Simulation summary

compound; symmetry; system; functional; change in volume [%]
Hf2GaC; R3m, no. 160; external pressure of 2 GPa; r²SCAN; -1.327
W2B; I4/mcm; at 3 GPa; r²SCAN; -0.850